Computed values

## AgCuZn2 in P4/mmm, +1.5% uniaxial strain along [110]
DFT (PBE) results
mean density of states in a window of roughly ±0.2 eV centred on E_F: 0.255 states/eV per atom
⟨v_F⟩: 12.24 10⁵ m/s
total energy per atom referenced to zero strain: 0.813 meV per atom
uniaxial normal stress (compression negative): 0.936 GPa

## orthorhombic hafnium tantalum titanium silicide HfTaTi2Si4 in Pmmm, at 6 GPa
DFT (PBEsol) results
mean density of states in a window of roughly ±0.2 eV centred on E_F: 0.534 states/eV per atom

## B2 CoFe in Pm-3m
DFT (PBEsol) results
mean density of states in a window of roughly ±0.2 eV centred on E_F: 0.752 states/eV per atom
electron spin polarization in an energy window around E_F: -64.63 %
largest atomic spin magnetic moment: 2.684 Bohr magnetons
experiment: ordered moment 2.9 μB (for Fe, ordered alloy, neutron diffraction and magnetometer)

## trigonal NbMoS3Se in P3m1
GFN1-xTB (tight binding) results
remark: doubtful: it relaxed to a cell whose proportions differ from the given one's by over 8%
mean density of states in a window of roughly ±0.2 eV centred on E_F: 0.754 states/eV per atom
single-crystal elastic constant C11: 117.9 GPa
single-crystal elastic constant C12: 38.42 GPa
single-crystal elastic constant C13: 12.28 GPa
single-crystal elastic constant C33: 99.85 GPa
single-crystal elastic constant C44: -1.92 GPa

## monoclinic HfSi3C2Ge2 in Cm
DFT (PBEsol) results
mean density of states in a window of roughly ±0.2 eV centred on E_F: 0.131 states/eV per atom

## rhombohedral Si5CGe4 in R3m
r2SCAN meta-GGA results
mean density of states in a window of roughly ±0.2 eV centred on E_F: 0.053 states/eV per atom

## Ru7Ni in Im-3m
LDA (VWN) results
mean density of states in a window of roughly ±0.2 eV centred on E_F: 2.094 states/eV per atom

## hexagonal niobium nitride NbN in P6_3mc
MS2 results
mean density of states in a window of roughly ±0.2 eV centred on E_F: 0.272 states/eV per atom
⟨v_F⟩: 3.210 10⁵ m/s

## hexagonal nickel aluminum silicide Ni4AlSi in P-6m2
LDA (VWN) results
mean density of states in a window of roughly ±0.2 eV centred on E_F: 0.539 states/eV per atom

## tetragonal MnFe3 intermetallic in P4/mmm
RPBE results
mean density of states in a window of roughly ±0.2 eV centred on E_F: 1.099 states/eV per atom
⟨v_F⟩: 2.679 10⁵ m/s
electron spin polarization in an energy window around E_F: 49.90 %
largest atomic spin magnetic moment: 2.199 Bohr magnetons

## Sn2GeSi2 in R3m, -2% biaxial strain in the (0001) plane
DFT (PBEsol) results
mean density of states in a window of roughly ±0.2 eV centred on E_F: 0.058 states/eV per atom
total energy per atom referenced to zero strain: 9.830 meV per atom
half-trace of the in-plane stress tensor (compression negative): -3.004 GPa

## orthorhombic AuVOSe in Pmm2
DFT-LDA results
mean density of states in a window of roughly ±0.2 eV centred on E_F: 0.761 states/eV per atom
⟨v_F⟩: 2.696 10⁵ m/s
largest atomic spin magnetic moment: 0.000 Bohr magnetons